Simulation summary

PBEsol run on orthorhombic SrNi₂Ga₅ (space group Immm) finished: volume = 16.8 A^3/atom
rVV10 run on Ta4MoSSe9 (space group R3m) finished: volume = 22.2 A^3/atom
r2SCAN run on Zr2W3TiC6 (space group P4mm), -1% biaxial strain in the (100) plane finished: volume = 11.0 A^3/atom
r2SCAN run on hexagonal BaAl₂Fe₂O₇ (space group P6₃/m), at 4.5 GPa finished: volume = 12.2 A^3/atom